First-principles data

Crystal  Space group  Functional  Result
Rb2KGaCl6 (rubidium potassium gallium chloride)  P-3m1  HSE  calculated E_gap 4.77 eV
intermetallic ZrGaAl6  Cmmm  r²SCAN  mean Bader charge on zirconium atoms 0.85 e; mean Bader charge on gallium atoms -0.94 e; mean Bader charge on aluminum atoms 0.01 e